First-principles data

Within r2SCAN on r2SCAN+rVV10 geometries, an F atom (bonded to Si of the surface) of reacted SF4 (split into F3S (on Ge) and F (on Si)) on H-terminated Si0.5Ge0.5(100)-(2×1) (one H per dimer atom) (coverage 0.82 per nm²) (remark: one random arrangement of the alloy; other products may be lower) is found to have an initial-state Bader charge of F (no core hole) of -0.86 e, a QTAIM charge of F in the presence of the core hole, including the hole's charge of -0.06 e and a change in adsorbate Bader electron population from the ground state to the core-hole state (overestimates electron transfer) of 0.17.